Nb3W2TiC3 (space group R3, no. 146) / HSE12 / volume: 13.0 Å³/atom
InAlPAs (space group R3m) / MS2 / volume: 24.2 Å³/atom
Zr2Hf2CN (space group Cmmm, no. 65) / HSE / volume: 16.1 Å³/atom
Zn4Cd4S7Se (space group P3m1, no. 156) / GGA-PBEsol / volume: 22.2 Å³/atom
Al2Ru3Ta (space group P4/mmm, no. 123) / r2SCAN+SOC / volume: 14.2 Å³/atom
AlWS4 (space group Cmmm, no. 65) / HSE / volume: 18.9 Å³/atom
Ga3B2P3Sb2 (space group R3m), +0.5% biaxial strain in the (0001) plane / HSE / volume: 19.7 Å³/atom
Ga4N3P (space group P3m1, no. 156) / DFT-LDA / volume: 13.1 Å³/atom
V3Ta2MoC3 (space group P3m1, no. 156) / HSE / volume: 11.9 Å³/atom
In4BiSb2Se (space group I-42m), -1% biaxial strain in the (100) plane / GGA-PBEsol / volume: 35.0 Å³/atom
Ti2B (space group R-3m, no. 166) / HSE / volume: 14.0 Å³/atom
OsY (space group P6_3/mmc, no. 194) / MACE-MPA-0 (machine-learned potential) / volume: 23.9 Å³/atom